First-principles data

[DD-PBE0] vacant O site in amorphous InGaZnO4 (3 K/ps quench), 168-atom sample no. 1, Fermi level at the conduction band minimum, against ½O2 (remark: a learned potential made the glass; not checked against measurements; corrected for the glass's own relaxation): formation energy at the most stable site (charge +2) = 3.05 eV